First-principles data

Calculations on monoclinic Mo₃TaSe₈ [Pm] with HSE06+D3(BJ) (remark: doubtful: the average over energy may be far from the value at the Fermi level itself, and can even change the other way) yield a density of states within about 0.4 eV of the Fermi energy of 0.228 states/eV per atom. With SCAN+rVV10, we obtain for tetragonal Cu₅Sc₄Mg [P4/mmm] a density of states within about 0.4 eV of the Fermi energy of 0.629 states/eV per atom. Calculations on Ni substituting for Pd in Be12Pd [I4/mmm] (1 in 4) with DFT-PBEsol yield a density of states within about 0.4 eV of the Fermi energy of 0.167 states/eV per atom. With DFT-PBEsol, we obtain for VMo [Pm-3m] a density of states within about 0.4 eV of the Fermi energy of 0.843 states/eV per atom. With BEEF-vdW, we obtain for a neutral platinum monovacancy (site 3 of 3) in orthorhombic Zn₆AgPt₅ [Cmmm] (cell size N_atoms = 36) a density of states within about 0.4 eV of the Fermi energy of 0.234 states/eV per atom. Calculations on a neutral Pd vacancy in Pd3AuP8 [R-3] (24-atom cell) with DFT-HSE06 yield a density of states within about 0.4 eV of the Fermi energy of 0.272 states/eV per atom. Calculations on a neutral boron interstitial defect in tetragonal PtCa₂SrBa [P4/mmm] (cell size N_atoms = 30) with DFT-HSE06 yield a density of states within about 0.4 eV of the Fermi energy of 0.663 states/eV per atom. With SOGGA, we obtain for monoclinic CuZr₄N₂ [P2₁/m] a density of states within about 0.4 eV of the Fermi energy of 0.521 states/eV per atom.